{"compound": "FeMgPbH₆", "space_group": "F4̄3m, no. 216", "system": "at a pressure of 4 GPa", "method": "MACE-MPA-0 (machine-learned potential)", "volume [Å³/atom]": 8.7}